* Pb3Ru3O10 (space group Imm2, orthorhombic), neutral vacant O site, O-rich: r2SCAN formation enthalpy 0.41 eV
* Zn3H2O2 (space group P-4m2, tetragonal), neutral vacant Zn site, Zn-rich: r2SCAN formation enthalpy 0.82 eV
* Ta3Ir2PtAl2Sb (space group I-4m2, tetragonal), neutral vacant Pt site, Pt-rich: r2SCAN formation enthalpy 5.90 eV
* LiMg2Al2PTe4 (space group P21, monoclinic), neutral vacant Mg site, Mg-rich: r2SCAN formation enthalpy 3.94 eV
* Sr8NiFe6RhO24 (space group P4/mmm), neutral O vacancy, O-rich: r2SCAN formation enthalpy 1.19 eV
* Li2Fe3Ir8Al3 (space group Pm-3m, cubic), neutral vacant Fe site, Fe-rich: r2SCAN formation enthalpy 3.07 eV
* CrZr31O15N33 (space group P1, triclinic), neutral vacant N site, N-rich: r2SCAN formation enthalpy 0.97 eV
* Ca7Mn8Si17O48 (space group P1, triclinic), neutral vacant Si site, Si-rich: r2SCAN+U formation enthalpy 1.34 eV